First-principles data

DFT-r2SCAN predicts that the (0001) facet of TiPtAl [P6_3/mmc, no. 194] has a surface energy of 1.58 J/m2. DFT-r2SCAN predicts that Li3Ca2Ni3N3 [Pmmm, no. 47] (remark: the magnetic order is undecided) has a net magnetic moment of 0.18 μB/atom. DFT-r2SCAN predicts that LiP [P21/c] has a shear modulus of 29 GPa and a Young's modulus of 70 GPa. DFT-r2SCAN predicts that NbAuAl2 [P4/mmm, no. 123] has a shear modulus of 47 GPa and a Young's modulus of 128 GPa. DFT-r2SCAN gives Ca(SH)2 [Pnnm, no. 58] a shear modulus of 10 GPa and a Young's modulus of 27 GPa. G0W0 from HSE06 gives TlMnF6 [P-1, no. 2] a least direct gap within one spin by G0W0 from HSE06 of 5.11 eV, a splitting of the conduction edge between the spins by G0W0 from HSE06 of 0.00 eV, a band gap by G0W0 from HSE06 of 5.07 eV and a splitting of the valence edge between the spins by G0W0 from HSE06 of 0.00 eV. r²SCAN+U gives the (111) facet of fluorite-type MnF2 a surface energy of 0.46 J/m2. DFT-r2SCAN predicts that the (114) facet of Sc3Au4Zn2 [I4/mmm, no. 139] has a surface energy of 1.28 J/m2. DFT-r2SCAN predicts that Ti3SnO [Cmcm, no. 63] has a formation energy of -1.31 eV/atom. DFT-PBEsol gives YCr2B6 [Immm] a net magnetic moment of 0.00 μB/atom. DFT-r2SCAN predicts that wolframite-type GaTaO4 has a formation energy of -2.69 eV/atom. r²SCAN+DMFT at 600 K with a fixed double counting, paramagnetic predicts that TiNb5C4 [R-3m, no. 166] (double counting: fixed, bands: r2scan, kelvin: 600) has a paramagnet's gap by DMFT of 0.0 eV, a mass enhancement by DMFT of 1.07, an electronic heat capacity coefficient γ by DMFT, per formula unit of 9.0 mJ/(mol K²), a lasting local moment by DMFT of 0.07 μB and an instantaneous local moment by DMFT of 1.665 μB.